H at an interstitial site near the interface between (001)-oriented silicon and its SiO2 overlayer in model 2 (d = 0.1 Å into Si from interface 2, 2-fold Si coordination for q = +1, 1-fold for q = -1) was studied in DFT-r2SCAN (remark: one site in one model; one charge is only metastable; the same calculation in HSE06 missed its lab check), where its (0/-1) charge transition level above the Si VBM equals 0.93 eV.